We ran HSE on a (110)-oriented tetragonal MgTiCuIn surface (P4mm) (4.3 Å film) and found that its E_vac − EF is 3.84 eV.
When a (110)-oriented cubic ZrAgZn2 surface (Fm-3m) (11.3 Å film) is calculated with HSE, the E_vac − EF is 4.22 eV.
When a (10-11)-oriented rhombohedral Pt3Ag2 surface (R-3m) (4.8 Å film) is calculated with r²SCAN, the E_vac − EF is 5.22 eV.
When a (100)-oriented tetragonal CaY2As2 surface (P4/mbm) (7.8 Å film) is calculated with optB88-vdW (remark: doubtful), the E_vac − EF is 3.05 eV.
When a (100) slab of ordered Ca3Ga0.5Al0.5 (about 13 Å thick ({110} on the underlying tetragonal axes), with In for the outermost Al) is calculated with HSE, the E_vac − EF is 3.00 eV.
We ran LDA on a (100)-oriented orthorhombic ZrSbSe surface (Immm) (5.6 Å film) and found that its E_vac − EF is 3.81 eV.
When a (010)-oriented monoclinic PtNi3 surface (C2/m) (3.9 Å film) is calculated with GGA-PBEsol, the E_vac − EF is 4.85 eV.
When a (001)-oriented monoclinic Pd5Al2 surface (C2/c) (7.1 Å film) is calculated with GGA-PBEsol, the E_vac − EF is 4.61 eV.
When a (100)-oriented orthorhombic CaMgSb2 surface (Pmmn) (10.9 Å film) is calculated with vdW-DF-cx, the E_vac − EF is 3.82 eV.
When the (11-20) surface of Zn2WMoN4 (P-6m2) (7.2 Å film) is calculated with HISS (remark: doubtful: the run may have ended in a false, metastable or unconverged electronic or spin state), the E_vac − EF is 3.97 eV.
We ran HSE on a (010)-oriented orthorhombic ordered ScSe0.8S0.2 surface (Immm) (5.3 Å film) and found that its E_vac − EF is 3.26 eV.
We ran LDA on a (100)-oriented monoclinic NbAs2 surface (C2/m) (12.2 Å film) and found that its E_vac − EF is 4.96 eV.
We ran r²SCAN on a (110)-oriented monoclinic Co2Hf3Si4 surface (C2/m) (7.1 Å film) and found that its E_vac − EF is 3.78 eV.
We ran HSE on a (10-10)-oriented trigonal SrAu2AgZn2 surface (P-3m1) (7.7 Å film) and found that its E_vac − EF is 4.23 eV.
We ran HSE on the (001) surface of Ir5Rh4 (I4/mmm) (7.6 Å film) and found that its E_vac − EF is 5.53 eV.
When a (11-20)-oriented trigonal TaWMo2P4 surface (P3m1) (8.1 Å film) is calculated with r2SCAN+SOC, the E_vac − EF is 4.48 eV.